Simulation summary

1. monoclinic zirconium oxide (#12), (010) surface plane, 10.4 Å thin film: r²SCAN electron affinity 2.1 eV [experimental value: ZrO2 (phase not stated): electron affinity 2.5 eV]
2. monoclinic WMoNbC3 (#6): LDA theoretical bandgap energy 0.0 eV
3. ScAuSn, slab cut parallel to the (10-10) plane, thickness t ≈ 8 Å (ordered-cell indices): LDA E_vac − EF 4.8 eV
4. Rb2ReI6 (Fm-3m), (111) surface, 19.4 Å film: GGA-PBEsol (remark: not the ground state) electron affinity 4.6 eV